First-principles data

Zn3Be2S4Te (space group No. 160); M08-SO; theoretical band gap: 4.15 eV
BaCo2Sn2 (space group I4/mmm); PET-OMat-S (machine-learned potential); volume: 23.4 Å³ per atom
ordered Mo0.25W0.75S2 (space group No. 44), -1% uniaxial strain along [100]; r²SCAN+D3(BJ) (remark: doubtful); mean electron effective mass: 0.58 electron masses
Nb2MnFeIr2Al2 (space group P-4m2), +1.5% biaxial strain in the (001) plane, other dimensions held; PBEsol+DMFT; largest lasting moment of a d shell in the paramagnet: 1.123 μB; largest instantaneous moment of a d shell: 1.944 μB; mass enhancement of the quasiparticles: 2.687
C4H12Br6O4Ta2 (space group P-1), at 0.5 GPa; r²SCAN+D3(BJ)-ATM+SOC; theoretical band gap: 2.77 eV
Zr5In2Ge (space group I4/mmm); r2SCAN; formation energy: -0.42 eV per atom
C4H7N3Se2 (space group P21/c); rVV10; shear modulus (Hill average): 4.30 GPa; Young's modulus (Hill average): 11.37 GPa; Poisson's ratio (Hill average): 0.322
Heusler Co2FeIn (space group Fm-3m); PBEsol; net magnetic moment: 1.27 μB per atom
Co2PdFe4 intermetallic (space group No. 107), +1.6% biaxial strain in the (110) plane, other dimensions held; PBEsol; density of states within about 0.2 eV of the Fermi level: 0.703 states/eV per atom; spin polarisation near the Fermi level: -43.25 %; largest spin moment on one atom: 2.843 μB; energy relative to the unstrained cell: 8.128 meV/atom; mean in-plane stress, positive in tension: 6.865 GPa
V5Pd intermetallic (space group No. 12); HSE06; formation energy: -0.17 eV per atom
NiAuCo3In intermetallic (space group No. 187); PET-OMat-S (machine-learned potential); elastic constant C44: 21.57 GPa; Poisson's ratio (Hill average): 0.406; longitudinal speed of sound in a polycrystal: 4.110 km/s; transverse speed of sound in a polycrystal: 1.632 km/s; elastic Debye temperature: 229.1 K
LuMn2Si2 (space group I4/mmm); PET-OMat-S (machine-learned potential); volume: 15.2 Å³ per atom